Simulation summary

SrAgBiSe3 (#11), (010) surface, 10.4 Å film by HISS+SOC -> computed smallest direct gap 1.904 eV
Ruddlesden-Popper Sr2TiO4 (I4/mmm), (100) surface, 9.7 Å film by HISS -> computed smallest direct gap 4.438 eV
LaTaO4 (#88), (001) surface, 8.6 Å film by N12-SX -> computed smallest direct gap 5.984 eV
K2CaSn2S4 (#12), (100) surface, 19.5 Å film by HSE06 -> computed smallest direct gap 1.741 eV